First-principles data

Calculations on one HCl molecule on free-standing monolayer h-BN with a 13-atom hole (the three rings about one B) whose 9 rim atoms each carry one H with rev-vdW-DF2 on r2SCAN+rVV10 geometries (remark: r2SCAN+rVV10 missed its lab check on the few such cases measured) yield an adsorption energy (in its physisorption well, negative if bound) of -0.252 eV.